Simulation summary

We ran DFT (r2SCAN) on a S atom occupying an O lattice site (SO) in ordered Hf<sub>0.5</sub>Zr<sub>0.5</sub>O<sub>2</sub> (Pc) (on the O sublattice with 2 Hf and 1 Zr neighbours, average bond length 2.11 Å, total magnetization 1 μB for q = +1 and 0 μB for q = 0) (remark: one charge is never the lowest (negative U); such values missed their lab check) and found that its lattice relaxation energy in charge state +1, starting from the relaxed structure of charge state 0 is 0.78 eV, its Huang–Rhys factor S for relaxation in charge state +1 from the geometry of charge state 0 is 22, its ħΩ (charge +1, +1/0 configuration coordinate) is 27 meV, its lattice relaxation energy in charge state 0, starting from the relaxed structure of charge state +1 is 0.91 eV, its Huang–Rhys factor S for relaxation in charge state 0 from the geometry of charge state +1 is 25 and its ħΩ (charge 0, +1/0 configuration coordinate) is 28 meV.
When Ge at the Cu(111)/TaN(0001) coincidence interface with N-terminated WC-type TaN (one solute per 0.66 nm² of interface, lattice-matched at 4:3 surface cells with a 30° twist, mismatch strain of -0.6% and -0.6% taken up by TaN) is calculated with DFT-PBEsol (remark: the same calculation in r2SCAN missed its lab check; an idealized interface, with no sites tried inside the TaN; the fracture surfaces are metastable), the Rice-Wang strengthening energy per solute atom (positive = strengthening, negative = embrittling), solute remaining on the Cu surface is -0.71 eV.
We ran DFT-PBEsol on the band of the skeletal bend at C bonded to three C and Pt (mixed with the skeletal bend at CH bonded to two C, Ir and Pt; Ir-C stretch of CH2 bonded to C and Ir; the 2nd highest in wavenumber of 3 such; one mode per cell) at the reacting site after the step Pt(MeCp)Me3 → C9H15Pt* + H* (Pt(MeCp)Me3 dissociates at a C-H bond of the ring's methyl) on bare Ir(111) (1.0 nm² cell) (remark: such values missed their lab check in r2SCAN+rVV10; the product may have lower forms) and found that its harmonic wavenumber is 568 cm⁻¹.
We ran transition-state theory with Eckart tunneling on PW6B95-D3(BJ)//ωB97X-D3(BJ) on the gas-phase oxidative addition RhH(PF3)3 + Si2H6 → RhH(SiH3)2(PF3)3 (remark: the same calculation in ωB97M-V missed its lab check on rates; overstated, as the saddle lies below the reactants; may be far slower at low pressure) and found that its log₁₀ of the second-order rate constant (cm³ molecule⁻¹ s⁻¹) in the infinite-pressure limit at 100 °C is -14.6, its log₁₀ of the second-order rate constant (cm³ molecule⁻¹ s⁻¹) in the infinite-pressure limit at 200 °C is -14.7, its log₁₀ of the second-order rate constant (cm³ molecule⁻¹ s⁻¹) in the infinite-pressure limit at 300 °C is -14.8 and its log₁₀ of the second-order rate constant (cm³ molecule⁻¹ s⁻¹) in the infinite-pressure limit at 400 °C is -14.8.
When a Ga atom (bonded to 4 O; 3.37 Å from the defect) at an O vacancy holding two H (charge +2; as one H on metal and a hydroxyl; the missing O was bonded to 3 Ga; nearest metals Ga at 1.7 Å, Ga at 2.1 Å, Ga at 2.9 Å, Ga at 3.3 Å and Ga at 3.4 Å) in non-crystalline Ga<sub>2</sub>O<sub>3</sub> is calculated with DFT (r2SCAN) (remark: such values missed their lab check; a learned potential made the glass), the ⁷¹Ga QCC (C_Q) is 21.2 MHz and the asymmetry parameter of the nuclear quadrupole interaction is 0.25.
We ran HSE06 on r2SCAN+rVV10 geometries on 1L-HfS<sub>2</sub> on polar 1L-CuGaP<sub>2</sub>Se<sub>6</sub> (√3×√3 on 1×1, 30° twist, polar layer lattice-matched by strain, its polarization P directed away from HfS<sub>2</sub>, contact at its Cu-free surface) (remark: not checked against measurements) and found that its calculated energy gap is 1.4 eV.
We ran DFT (r2SCAN) on a metal with a share of the trapped electrons at interstitial H (charge -1; with two electrons trapped on metals) in amorphous multicomponent oxide with In, Ga and Zn cations in a mole ratio of 4:1:1 (remark: such values missed their lab check, which had only other elements; a learned potential made the glass; some sites may ionize in a larger cell; some sites aren't minima in HSE06; most sites include a lasting rearrangement of the glass; most sites are probably less stable than at charge +1) and found that its average magnitude of C_Q = e²qQ/h for ¹¹⁵In over 46 sites where the species is In is 260 MHz, its minimum magnitude of the ¹¹⁵In quadrupolar coupling constant C_Q over 46 In sites is 64 MHz, its highest absolute value of C_Q(¹¹⁵In) across 46 sites occupied by indium is 436 MHz, its SD (1σ) of abs(C_Q) for ¹¹⁵In over 46 In sites is 77 MHz, its absolute value of C_Q(¹¹⁵In), averaged over the 13 sites with 3-fold oxygen coordination is 304 MHz and its absolute value of C_Q(¹¹⁵In), averaged over the 23 sites with 4-fold oxygen coordination is 249 MHz.
When the reaction RuO3(OH)* → RuO4* + H* on Al/Ru-terminated RuAl(110) is calculated with optB88-vdW//rev-vdW-DF2 (remark: the same calculation in rev-vdW-DF2 missed its lab check), the reaction barrier measured from the adsorbed reactant is 0.88 eV.
We ran hybrid DFT (HSE06) on In on Al's site near the interface of Al2O3 on As-terminated In0.5Ga0.5As(001) (a-Al<sub>2</sub>O<sub>3</sub> region, 5.1 Å from interface 1 (top face of As-terminated In<sub>0.5</sub>Ga<sub>0.5</sub>As(001) facing Al<sub>2</sub>O<sub>3</sub>), 5-fold coordinated to O) (remark: one site in one model; a metastable level; includes a wider rearrangement of the stack; not converged with the cell's size; this method missed its lab check; includes rebonding) and found that its mass-weighted structural difference between the equilibrium geometries in charge states -1 and -2 is 8.8 amu^½ Å.
We ran LAK on r2SCAN geometries on an O atom (bonded to 2 In and 2 Zn at 1.95 to 2.34 Å) in amorphous oxide of In and Zn in the atomic ratio 1:1 (defect-free, melt-quenched sample 5) (remark: such values missed their lab check; a learned potential made the glass) and found that its ¹⁷O quadrupole coupling constant (C_Q) is -3.20 MHz.
We ran r2SCAN ΔSCF on an O atom (bonded to 1 Si at 1.61 Å and 1 Ru at 2.04 Å with an angle of 146°; 2.1 Å from the defect's centre; 2.0 Å into the amorphous SiO2 from the electrode's outer plane) at an O vacancy (3.8 Å into the amorphous SiO2 from the electrode's outer plane) in a stack of amorphous SiO<sub>2</sub> capacitor with Ru(0001) electrodes and 1.1 excess O atoms per nm² (remark: atoms' shifts narrowly missed their lab check; one small model of the interface; the oxide's binding energies are probably too high) and found that its Fermi-level-referenced O 1s binding energy (calibrated with one measured line) is 529.79 eV.
We ran TASK on r2SCAN geometries on bulk InP (F-43m) in which 1.56% of the indium sites are occupied by thallium (impurity density 3.1×10²⁰ cm⁻³) (periodic dopant array, charge state q = 0, cell fixed to the undoped r2SCAN+rVV10 lattice, no SOC) (remark: not checked against measurements) and found that its no. of free carriers per dopant (host conduction or valence band) is 0.00.
When C on O's site near the interface of amorphous SiO2 on β-Ga2O3(-201) (3.2 Å from interface 1 on the β-Ga<sub>2</sub>O<sub>3</sub> side) is calculated with hybrid DFT (HSE06) (remark: one site in one model; shallow levels aren't counted; includes a wider rearrangement of the stack; its depth differs with its charge), the thermodynamically stable charge state with Fermi level at the valence band edge of β-Ga<sub>2</sub>O<sub>3</sub> is 6 e and the most stable charge state q with Fermi level at the conduction-band minimum of β-Ga<sub>2</sub>O<sub>3</sub> is -2 e.
When the gas-phase oxygen transfer Ir(acac)(cod) + N2O → IrO(acac)(cod) + N2 (acac: acetylacetonate, cod: 1,5-cyclooctadiene) is calculated with r2SCAN-D4//ωB97X-D3(BJ) (remark: the same calculation in ωB97M-V missed its lab check on activation energies; strong spin-orbit coupling is left out; a far lower saddle may exist), the enthalpic barrier at 298 K from infinitely separated reactants along the triplet reaction path is 136.6 kJ mol⁻¹.
When an In atom (bonded to 6 O at 2.08 to 2.48 Å) in amorphous In-Ga-Zn oxide (In:Ga:Zn = 1:2:1) (defect-free, quenched sample 6) is calculated with LAK on r2SCAN geometries (remark: such values missed their lab check, which had only other elements; a learned potential made the glass), the QCC C_Q for In-115 is -247 MHz.
When the reaction H(g) + Cl* → HCl(g) (abstraction by a radical) at a surface C atom on otherwise H-terminated diamond (110) surface (H on an adjacent C, 1.07 nm² surface cell) is calculated with RPBE//r2SCAN+rVV10 (remark: not checked against measurements), the overall reaction energy, from separated reactants to separated products is -1.91 eV, the reaction energy ΔE, separated reactants → adsorbed products (before desorption) is -1.83 eV and the desorption energy of the gaseous product is -0.08 eV.